Simulation summary

Q: What does PBEsol give for Mn replacing Fe (MnFe) in tetragonal Hf2Fe2Zn (P4/mbm) (site fraction 1/12)?
A: The density of electronic states g(E) within roughly 0.4 eV on either side of the Fermi level is 0.981 states/eV per atom, the spin polarization near the Fermi level is -5.02 %, the total spin magnetic moment of the cell is 3.32 Bohr magnetons and the largest atomic spin magnetic moment is 0.653 Bohr magnetons.

Task: estimate the PBEsol result for the hexagonal Hf4GeC2P (11-20) surface (P-6m2) (6.6 Å thin film).
Answer: work function Φ 3.46 eV

Task: estimate the r2SCAN result for the (11-20) surface of Ge3SeTe2 (P3m1) (10.2 Å film).
Answer: electron affinity (EA) 4.14 eV

Task: estimate the PET-MAD-S 1.6 (machine-learned potential) result for Cd replacing Au (CdAu) in rhombohedral Ag3AuSe2 (R32) (site fraction 1/4).
Answer: ΔE_sub -0.16 eV

Q: What does r2SCAN+rVV10 give for As replacing Bi (AsBi) in mullite-type Bi2Fe4O9 (site fraction 1/4) (remark: not the ground state; doubtful: it includes the strain energy of another functional's geometry)?
A: The ΔE_sub is 0.14 eV.

Task: estimate the GW (G₀W₀@r2SCAN) result for triclinic RbSe3 (P-1).
Answer: theoretical band gap E_g 2.43 eV

Q: What does HSE06 give for monoclinic Sc6Zr3SO2 (C2/m)?
A: The transverse acoustic velocity v_T in polycrystalline form is 3.309 km/s and the Debye temperature from elastic constants is 411.4 K.

Q: What does r2SCAN+rVV10 give for monoclinic VW3Co4Ge4 (Pm)?
A: The E_form is -0.03 eV atom⁻¹.

Q: What does PBEsol give for a neutral N interstitial in Y8NSe3S3 (R-3m) (30-atom cell)?
A: The density of electronic states g(E) within roughly 0.4 eV on either side of the Fermi level is 0.393 states/eV per atom.

Task: estimate the optPBE-vdW result for monoclinic YIn2SnSe4 (P2/m).
Answer: density of electronic states g(E) within roughly 0.4 eV on either side of the Fermi level 0.329 states/eV per atom

Task: estimate the r2SCAN result for Pt7Cu4 (P-1).
Answer: density of electronic states g(E) within roughly 0.4 eV on either side of the Fermi level 0.831 states/eV per atom

Q: What does PBEsol give for a neutral C monovacancy (VC) (site 2 of 2) in monoclinic Ge2C (P21) (24 atoms/cell)?
A: The density of electronic states g(E) within roughly 0.4 eV on either side of the Fermi level is 0.181 states/eV per atom.

Task: estimate the HSE06 result for neutral Cu on the S site (CuS) in orthorhombic Cs2Cu2SSe (Amm2) (36 atoms per supercell, pure elements as reference).
Answer: E_form 4.68 eV

Q: What does PBEsol give for Zn replacing Pt (ZnPt) in tetragonal La4Pt (I4/m) (site fraction 1/5)?
A: The density of electronic states g(E) within roughly 0.4 eV on either side of the Fermi level is 1.285 states/eV per atom.

Q: What does LDA give for a neutral S vacancy in Mn2GeS4 (Fd-3m) (28-atom cell) (remark: doubtful: the result may owe much to the strain of another method's geometry)?
A: The total spin magnetic moment of the cell is 36.53 Bohr magnetons and the largest atomic spin magnetic moment is 4.446 Bohr magnetons.

Task: estimate the r2SCAN+D3(BJ) result for the tetragonal MgAgZn2 (100) surface (I-4m2) (4.1 Å thin film).
Answer: work function Φ 3.79 eV